Task: estimate the DFT-PBEsol result for K2AgSbO4 (space group I-4, no. 82) (-2% biaxial strain in the (001) plane) (remark: without LO-TO splitting).
Answer: highest zone-center phonon frequency 668 cm-1